Simulation summary

## As2 Li8 Se1 (Immm)
r2SCAN results
effective mass of electrons along the crystallographic a axis: 0.35 m_e
electron effective mass along the c axis: 0.35 m_e
electron effective mass along the b axis: 0.88 m_e

## Br1 Cl2 Ho2 N1 (C2/m)
r²SCAN+rVV10 results
electron effective mass along the b axis: 0.72 m_e
electron effective mass at 2° from [10−1]: 1.1 m_e
electron effective mass at 25° from [101]: 2.4 m_e

## Br2 Te1 Tl4 (I-42d)
r²SCAN+rVV10 results
electron eff. mass (ab plane): 0.27 m_e
electron effective mass along the c axis: 0.33 m_e

## SrLaAuSe2S (Cmcm)
r²SCAN+rVV10 results
effective mass of electrons along the crystallographic a axis: 0.25 m_e
electron effective mass along the b axis: 0.29 m_e
electron effective mass along the c axis: 0.31 m_e

## Cl8 Ga2 Na1 Tl1 (R-3)
r²SCAN+rVV10 results
electron eff. mass (ab plane): 0.86 m_e
electron effective mass along the c axis: 3.4 m_e

## Cd1 K2 Np3 O12 (C2/m)
r2SCAN results
electron effective mass along the b axis: 24 m_e

## Pt2 Sb2 Sc1 Y1 (Pm)
r2SCAN results
electron effective mass along the b axis: 0.84 m_e
m<sub>e</sub>* (3° from [100]): 0.88 m_e
effective mass of electrons at an angle of 3° to the normal of the ab plane: 1.0 m_e

## Br6 O10 Pb13 (C2/c)
r2SCAN results
m<sub>e</sub>* (16° from [100]): 0.44 m_e
electron effective mass along the b axis: 0.48 m_e
effective mass of electrons at an angle of 16° to the normal of the ab plane: 0.61 m_e

## Br2 F1 K1 Sn1 (P2<sub>1</sub>/m)
r²SCAN+rVV10 results
electron effective mass along the b axis: 0.30 m_e
m<sub>e</sub>* (13° from [001]): 0.95 m_e
electron mass in a direction 13° away from the perpendicular to the b–c plane: 1.8 m_e

## Ba3Zr2TiO9 (P-3m1)
r2SCAN results
electron eff. mass (ab plane): 0.80 m_e
electron effective mass along the c axis: 0.82 m_e

## KLiMgBr4 (P21/m)
r²SCAN+rVV10 results
effective mass of electrons in the [101] direction: 0.36 m_e
electron effective mass along the b axis: 0.37 m_e
electron effective mass at 16° from [10−1]: 0.38 m_e

## K3Bi5Cu2S10 (Pnnm)
r²SCAN+rVV10 results
electron effective mass along the c axis: 0.17 m_e
electron effective mass along the b axis: 23 m_e
effective mass of electrons along the crystallographic a axis: 34 m_e

## Cs1 I3 Ti1 (C2/c)
r²SCAN+U+rVV10 results
electron effective mass along the b axis: 3.6 m_e
m<sub>e</sub>* (11° from [100]): 5.1 m_e
effective mass of electrons at an angle of 11° to the normal of the ab plane: 19 m_e

## Cl2 H1 Rb1 (R-3m)
r²SCAN+rVV10 results
electron eff. mass (ab plane): 0.54 m_e
electron effective mass along the c axis: 0.52 m_e

## Ge1 Li2 Ra1 S4 (I-42m)
r2SCAN results
electron eff. mass (ab plane): 0.52 m_e
electron effective mass along the c axis: 0.42 m_e

## Am1 Cu1 O6 Ra2 (I4/mmm)
r2SCAN results
electron eff. mass (ab plane): 5.0 m_e

## NASICON-type RbHf<sub>2</sub>(PO<sub>4</sub>)<sub>3</sub>
r2SCAN results
electron eff. mass (ab plane): 4.4 m_e
electron effective mass along the c axis: 2.3 m_e

## MgInVO4 (C2/m)
r²SCAN+U results
effective mass of electrons along the crystallographic a axis: 4.4 m_e
electron effective mass along the b axis: 4.7 m_e

## Ag2PbO2 (C2/c)
r2SCAN results
electron effective mass along the b axis: 0.48 m_e
effective mass of electrons at an angle of 20° to the normal of the ab plane: 0.58 m_e
m<sub>e</sub>* (20° from [100]): 0.67 m_e

## Ba1 Cr1 Li3 N3 (R-3)
r2SCAN results
electron eff. mass (ab plane): 4.2 m_e
electron effective mass along the c axis: 5.7 m_e

## Cl8 Li2 Np1 Y1 (P2/m)
r²SCAN+rVV10 results
electron effective mass at 19° from [101]: 15 m_e
electron effective mass at 17° from [10−1]: 47 m_e

## C<sub>12</sub>H<sub>10</sub>I<sub>3</sub>N<sub>2</sub>Sb (P-1)
r²SCAN+rVV10 results
electron effective mass at 11° from the normal to the ac plane: 3.3 m_e
electron effective mass at 21° from [101]: 3.7 m_e
electron effective mass at 10° from [10−1]: 20 m_e

## Bi2 S6 Tl3 Y1 (C2/m)
r²SCAN+rVV10 results
electron effective mass at 8° from [10−1]: 0.20 m_e
electron effective mass perpendicular to that direction: 0.35 m_e

## Cs3 Dy2 Nd1 Te6 (C2/m)
r²SCAN+rVV10 results
electron effective mass along the b axis: 0.41 m_e
effective mass of electrons along the crystallographic a axis: 0.41 m_e
conduction-band effective mass normal to the (001) plane: 0.61 m_e